wurtzite AlN (P63mc), Ca on Al's site next to Ga on Al's site, charge 0, spin 1/2, about C1 symmetry, nucleus: N with 4 Al at 1.86 to 1.91 Å, 2.79 Å from the atom with the most spin / DD-PBE0 on HSE06 geometries / isotropic ¹⁴N hfcc 3.64 MHz / nitrogen-14 anisotropic hyperfine parameter (A∥ − a)/2 3.14 MHz / ¹⁴N nuclear quadrupole coupling constant 0.10 MHz / Voronoi atomic spin population ρ 0.054 electrons
Si42C10O64 model of amorphous silicon oxycarbide containing 9 at.% carbon and no hydrogen, reaction Si-C + HCl → Si-Cl + H-C of one molecule with one Si-C bond, average of 3 typical bonds / r2SCAN on r2SCAN+rVV10 geometries (remark: the same calculation in r2SCAN+rVV10 missed its lab check on reaction energies; the glass is a bond-switching model) / energy of the product minus that of the free molecule plus the empty glass 1.88 eV
the reaction CH2CCH* → CHCCH* + H* on Ir(100) / rev-vdW-DF2 / d(C–H) at the transition state for the bond being cleaved 1.34 Å / magnitude of the imaginary vibrational wavenumber at the saddle point, slab kept rigid 586 cm^-1 / Bader charge on the adsorbate in the transition state (net) -0.37 e / ZPE correction to E_a,fwd -0.19 eV
the second transition state in the aqueous cleavage of the Si-N bond of Si(NHSiH3)(OH)2-NHSiH3 (a cluster model of silicon nitride) by two HF, 3 further explicit waters, etchant at 1 mol/L, its parts already together, associative path; at this point: Si-N breaks / B3LYP-D4/C-PCM / interatomic distance r(Si-N) for the bond to the departing group 2.639 Å / absolute value of the imaginary frequency 132 cm^-1